First-principles data

Q: What does HSE06@PBE give for a Ga2InP2As(010) slab in Cm, no. 8 (4.0 Å thick)?
A: The IP is 5.84 eV.

Q: What does r²SCAN give for the (10-10) surface of Pd6GeSi2 in P-62m (5.7 Å film)?
A: The average nearest-neighbor distance is 2.391 Å, the vertical distance between the film's topmost and bottommost nuclei is 4.198 Å and the min. internuclear distance is 2.348 Å.